With LAK on r2SCAN geometries, we obtain for an In atom (neighbours O at 2.12, 2.17, 2.21, 2.32 and 2.35 Å; H at 1.87 Å; nearest metal Zn at 3.04 Å; 1.87 Å from the defect) at an O vacancy holding one H (charge 0; as H on metal; the missing O was bonded to 1 In, 1 Ga and 1 Zn; nearest metals In at 1.9 Å, Zn at 2.0 Å, Ga at 2.3 Å, In at 2.8 Å and In at 3.5 Å) in non-crystalline InGaZnO4 (remark: not checked against measurements; a learned potential made the glass; it may ionize in a larger cell; the isotropic part lacks core polarization; this form is never the stable one in HSE06) an isotropic ¹¹⁵In hyperfine coupling of 623 MHz, a principal ¹¹⁵In hyperfine value (smallest in size) of 597 MHz, a principal ¹¹⁵In hyperfine value (middle in size) of 598 MHz and a principal ¹¹⁵In hyperfine value (largest in size) of 673 MHz.